Computed values

r2SCAN run on trinickel silicide [Pm-3m] finished: mean net atomic charge of Ni from Bader (QTAIM) analysis = -0.16 e, mean net atomic charge of Si from Bader (QTAIM) analysis = 0.47 e
ωB97M-V/SMD//B3LYP-D4 with no outer waters run on aqueous conversion of [Ti(C6H7O7)(OH)(H2O)3]²⁺ (distorted octahedral, singlet, ligand bound by 1 alcohol O and 1 carboxyl O, protonated at carboxyl O ×3) to [Ti(C6H8O7)(OH)2(H2O)3]²⁺ (octahedral, singlet, ligand bound by 1 carboxyl O, protonated at alcohol O and carboxyl O ×3), balanced by liquid water; ligand, in any protonation state: citrate (remark: not checked against measurements) finished: standard free energy change ΔG° at 25 °C = 33.3 kJ/mol
r²SCAN+rVV10 run on Pca21-phase ZrO2 doped with 12.5% Gd and 6.25% Si (cation-site basis) and containing 3.12% compensating O vacancies (O-site basis), stress-free, one quasi-random Zr26Gd4Si2O62 cell, uniform polarization reversal with oxygen crossing the cation planes, through Pbcm (remark: not checked against measurements; the polar phase is strongly distorted) finished: polarisation switching barrier = 171.8 meV per formula unit, energy of the polarization-reversed state with respect to the starting state, for a fixed dopant arrangement = 29.0 meV per formula unit, half the switched polarization along c = 76.7 μC/cm2
ωB97M-V without VV10//ωB97X-D3(BJ) run on gaseous Si(NsBu2), name: (di-sec-butylamido)silicon (remark: not checked against measurements) finished: isotropic static electronic polarizability = 21.1 Å^3
transition-state theory on RPBE//r²SCAN+rVV10 run on Cl-terminated Si(001)-(2×1), reaction H2(g) + Cl* → H* + HCl(g) (exchange with a surface group; the two bonds swap partners) at a surface Si atom, 2.36 nm² cell (remark: not checked against measurements) finished: log10 of the reaction rate per free site in s⁻¹ from the gas at 1 Torr and 400 °C = -13.5, log10 of the reaction rate per free site in s⁻¹ from the gas at 1 Torr and 600 °C = -9.4, log10 of the reaction rate per free site in s⁻¹ from the gas at 1 Torr and 800 °C = -6.9, log10 of the reaction rate per free site in s⁻¹ from the gas at 1 Torr and 1000 °C = -5.1
PBEsol run on layered hexagonal (held flat) AlN with La on 8.33% of the cation sites, clamped to the wurtzite phase's (0001) plane at +2% biaxial strain, one quasi-random Al44La4N48 cell (remark: not checked against measurements) finished: relative energy (wurtzite film = 0) = 283.2 meV per formula unit
rev-vdW-DF2 run on double Se vacancy on adjacent sites, one on each face of the sheet, in unsupported monolayer 1T-SnSe2 finished: thermodynamically stable charge state with the Fermi level at mid-gap = 0.00 e
transition-state theory on CCSD(T)//PBE0-D3(BJ) run on gas-phase reaction SeH(NH2) → Se + NH3 (remark: not checked against measurements; the products need a change of spin) finished: log10 k∞ (s⁻¹) at 200 °C = -4.1, log10 k∞ (s⁻¹) at 300 °C = -1.0, log10 k∞ (s⁻¹) at 400 °C = 1.1
r²SCAN+rVV10 run on clean W(110), reaction HfCp(NMe2)3 → C11H22HfN3* + H* (by C-H scission; HfCp(NMe2)3 = (cyclopentadienyl)tris(dimethylamido)hafnium) at a full inhibitor layer of thiophene (bound by thiophene → C4H4S*; 2.7 per nm²), 1.48 nm² cell (remark: not checked against measurements; a product has no bond to the surface, and might desorb) finished: ΔE_rxn (separated reactants → adsorbed products) = -0.15 eV
r²SCAN on r²SCAN+rVV10 geometries run on 0.5 ML O(3-fold hollow)/Mo(110)-(2×1), C atom (bonded to O and W, and to 3 Mo of the surface) of intact adsorbed W(CO)6, coverage 0.89 per nm² (remark: at best metastable, as a reacted form is lower) finished: ground-state Bader charge of C = 0.05 e, C Bader charge (core-hole state, incl. hole charge) = -0.56 e, number of electrons gained by the adsorbate on core-hole formation from Bader analysis, which overestimates the charge transfer = 1.11
PBEsol ΔSCF on r²SCAN+rVV10 geometries run on bare RuAl(110) surface, Ru atom (bonded to 6 C, and to Al of the surface) of intact adsorbed (benzene)(1,3-cyclohexadiene)ruthenium, coverage 1.00 per nm² (remark: not checked against measurements; partly dissociated, with a bond stretched by over 18%; at best metastable, as a reacted form is lower; less sure for a transition metal in a compound) finished: core-level Ru 3d5/2 binding-energy shift (relative to Ru bonded to 10 C in gaseous Ru(C6H6)(chd), after adding the adsorbate-free surface's work function) = -0.52 eV
PBE0-D3(BJ) run on gaseous W(NtBu)2Et2 finished: central-atom-to-ligand W-N distance = 1.746 Å, central-atom-to-ligand W-C distance = 2.124 Å, intrinsic atomic orbital (IAO) charge of the central W atom = 1.40 e, q_Bader(W), central atom = 2.32 e
r²SCAN+rVV10 run on Na-doped wurtzite ZnO with 4.17% cation substitution and compensating O vacancies on 2.08% of O sites, stress-free, one quasi-random Zn46Na2O47 cell finished: ECN of Zn = 3.9, mean bond distance of Zn to its bonded neighbours = 1.962 Å, ECN of Na = 3.5, mean bond distance of Na to its bonded neighbours = 2.188 Å, ECN of O = 3.9, mean bond distance of O to its bonded neighbours = 1.966 Å
RPBE on rescaled rev-vdW-DF2 geometries run on Hf in place of one Sc atom 0.2 Å below the Al/Sc-terminated Al3Sc(111) surface (remark: the same calculation in rev-vdW-DF2 missed its lab check on pure metals) finished: substitution energy E_sub (Hf on the Sc site, elemental solid reference states) = 0.08 eV, segregation energy relative to the equivalent site 4.9 Å below the surface (negative if this site is favored) = -0.03 eV
LDA run on perovskite (SrTiO3)_8 containing 4 substitutional Ba at Sr positions, one quasi-random cell, (001) film at -3% biaxial strain, space group P42mc, pseudocubic axes a ≤ b (remark: not checked against measurements; for one orientation of the dopants; the cell is polar, so this may be a frozen ferroelectric's response; omits the quantum motion that keeps real SrTiO3 non-polar; includes local shifts around the defects) finished: ionic polarization calculated from formal charges = 32.9 μC/cm2
rev-vdW-DF2 run on substitutional Ni at the Mo site 4.1 Å below the Si-terminated Mo3Si(110) surface finished: Ni height above the topmost atoms of the clean surface = -4.20 Å, Ni displacement from the ideal lattice site = 0.14 Å, d_min(Ni–Mo) = 2.44 Å, d_min(Ni–Si) = 2.59 Å, net Bader charge of Ni = -0.22 e, Δr_max (host atoms) = 0.08 Å
r²SCAN molecular dynamics run on silicon nitride, N PKA, β-Si3N4 structure, on a threefold axis, bonded to 3 Si, 182-atom cell at 0 K, kicked along [-0.81 1 -0.19 -0.42], 18° from pointing at a bonded neighbour, on a line that passes 0.6 Å from the Si atom 1.6 Å ahead, one trajectory after a recoil of 32.6 eV finished: time to peak potential energy = 55.5 fs, PKA displacement magnitude Δr at maximum E_pot = 3.26 Å, shortest N-N interatomic distance in the supercell during the trajectory = 1.29 Å, minimum N–Si distance reached in the cell = 1.11 Å, shortest Si-Si interatomic distance in the supercell during the trajectory = 2.37 Å
transition-state theory on optB88-vdW//r²SCAN+rVV10 run on amorphous Al2O3 film surface with an areal OH density of 7.2/nm², reaction O-H* + Ru(tmm)(CO)3 → O-Ru(CO)3(tmm·H)* (Ru(tmm)(CO)3 = tricarbonyl(trimethylenemethane)ruthenium) at a full inhibitor layer of butylphosphonic acid (bound by BuPO3H2 + OH* → PC4H10O3* + H2O; 5.4 per nm²), 1.11 nm² cell, gas at 10 Pa (remark: not checked against measurements; a structure isn't fully relaxed; from a constrained structure, not a true saddle; one patch of a glass that a learned potential made; the reference layer relaxed to a lower form; the slab has a lower form; with estimated vibrations) finished: log10 of the surface reaction rate constant relative to the adsorbed state, k in s⁻¹, T = 250 °C = -121.6
optB88-vdW//rev-vdW-DF2 run on CF2O* → CF2* + O* on Ir(211) (remark: not checked against measurements) finished: ΔrE for separately adsorbed species = -0.55 eV
r2SCAN run on Al-doped polar orthorhombic HfO2 (Pca2₁) with Al on 6.25% of cation sites and charge-compensating vacancies on 1.56% of O sites, (111) film at +1% biaxial strain, one quasi-random Hf30Al2O63 cell (remark: not checked against measurements) finished: a = 5.274 Å, b = 5.021 Å, lattice constant c = 5.055 Å
ωB97M-V/SMD//B3LYP-D4 run on Si-Si bond oxidation by peracetic acid in water (Si cluster model Si(SiH3)(OH)2-SiH3), 3 further explicit waters, etchant at 1 mol/L, multistep oxidation (remark: this method missed its lab check; the change with temperature is unreliable) finished: ΔG‡(80 °C, largest rise from reactants or any earlier minimum) = 86.2 kJ/mol, log₁₀(k_TST/s⁻¹) per bond (80 °C, [etchant] = 1 M) = 0.1
r2SCAN run on alpha-quartz silica [P3221], S_{O}-C_{Si} associate, charge 0, C1 symmetry, local vibrational mode: the 3rd highest of 3, in a phonon gap (remark: may lie within the host's longitudinal optical band) finished: KE(defect C)/KE(mode) = 0.49, kinetic energy distribution (KED) fraction for the more strongly contributing of 2 O atoms located 1.39 Å from the defect C = 0.14, mode KE fraction on one nearby Si = 0.12, fraction of the mode's kinetic energy on an O atom 1.39 Å from the defect's C (smaller fraction of 2 such atoms) = 0.06, modal KE fraction (O neighbour, 1.37 Å from defect C) = 0.04, inclination to the c axis of the motion of the carbon atom in the defect = 37 degrees
LAK run on N_O in the Ru(0001)/a-Al2O3/Ru(0001) stack, 1.4 Å from the electrode's outer plane at interface 1, at a site bonded to 2 Al + 1 Ru, 10.5×10¹³ per cm² (remark: one site in one model; the defect moves or rebonds away from this site) finished: defect-induced gain in Bader electrons of the electrode = 0.22, qB(N), the net Bader charge = -1.32 e
binary-encounter-Bethe (BEB) theory on Hartree-Fock orbitals with an ωB97M-V threshold run on gaseous InMe3, name: trimethylindium (TMIn) (remark: not checked against measurements) finished: maximum total electron-impact ionization cross section = 13.6 Å², energy of the electron-impact ionisation cross-section maximum = 72 eV
RPBE on r²SCAN geometries run on IrAl [Pm-3m], [001](110) slip, under 2% tensile biaxial strain in the plane (remark: not checked against measurements) finished: γ_usf with in-plane atomic positions held fixed and relaxation along the plane normal = 1665 mJ/m²
r2SCAN run on amorphous In-Zn oxide (In:Zn = 1:3), O atom (bonded to 1 In and 3 Zn; 2.31 Å from the defect) at interstitial H (charge +1; as a hydroxyl; nearest metals Zn at 2.4 Å, Zn at 2.4 Å, Zn at 2.5 Å, Zn at 2.9 Å and Zn at 2.9 Å) (remark: not checked against measurements; a learned potential made the glass; without the cell's charged background, about 0.2 eV higher per unit of positive charge; with the core hole its sign may differ) finished: initial-state O 1s core-level shift (CLS) from the mean O binding energy in the defect-free film = 0.40 eV, initial-state oxygen 1s core-electron binding energy minus that of the same atom without the defect = 0.21 eV
RPBE run on Σ = 13, (320)[001] symmetrical tilt boundary in f.c.c. Cu (remark: not checked against measurements) finished: W_sep (work of separation) = 2.11 J m⁻²
harmonic transition-state theory on RPBE//rev-vdW-DF2 run on the reaction SiH2I2* → SiHI2* + H* on Si-terminated tetragonal MoSi2(112) precovered with 12.1 O per nm², 1.24 nm² cell (remark: the layer has a lower arrangement that the search missed; the surface itself rearranges; may include a further rebuilding of the surface) finished: log10 of the probability of reaction per impinging gas molecule at 300 °C, provided the layer does not block it = -19.1
HSE06 run on Si on Ga's site with added H near the interface of amorphous SiO2 on amorphous InGaZnO4, 2.5 Å into the amorphous InGaZnO4 from interface 1 (remark: one site in one model) finished: net spin magnetic moment in charge state +2 = 0.00 μ_B
r²SCAN+rVV10//rev-vdW-DF2 run on atomic H adsorbed on Ni/Si-terminated NiSi(111) precovered with 2.6 H per nm², 1.54 nm² cell (remark: the same calculation in rev-vdW-DF2 missed its lab check on clean surfaces; the layer rearranges into a higher form than its reference, and a lower one may exist) finished: formation energy E_f with respect to gaseous H2 = -0.32 eV
ωB97X-D3(BJ) run on TS of the protolysis Zn(C2H5)2(g) + HCOOH(g) → Zn(C2H5)(HCOO)(g) + C2H6(g), singlet path finished: imag. freq. (abs. value) = 1088 cm-1, Hirshfeld fragment charge (first reactant) = 0.11 e
rev-vdW-DF2 run on N_Al in CuAl2(001) (θ phase, Al termination, depth 2.3 Å), N relaxes off the site (remark: this method missed its lab check on pure metals; metastable, as a structure with a displaced host atom lies lower; reference state: metastable, as a structure with a displaced host atom lies lower) finished: segregation energy relative to the equivalent site 4.7 Å below the surface (negative if this site is favored) = 0.01 eV